Simulation summary

With r²SCAN, we obtain for Cs₆Ag₂O [P6₃mc] a nearest-neighbour Cs–O distance of 2.84 Å and a nearest-neighbour Cs–Ag distance of 4.01 Å.
With r²SCAN+rVV10, we obtain for BaCaHgBi₂ [Cmc2₁] a nearest-neighbour Hg–Bi distance of 2.94 Å, a nearest-neighbour Ca–Bi distance of 3.22 Å and a nearest-neighbour Ba–Bi distance of 3.52 Å.
Calculations on La5As2O10Br [C2/m] with r²SCAN yield a nearest-neighbour As–O distance of 1.76 Å, a nearest-neighbour La–O distance of 2.34 Å and a nearest-neighbour O–Br distance of 3.33 Å.
With r²SCAN, we obtain for B27 titanium monosilicide a first-neighbor distance r(Si–Si) of 2.39 Å and a nearest-neighbour Ti–Si distance of 2.56 Å.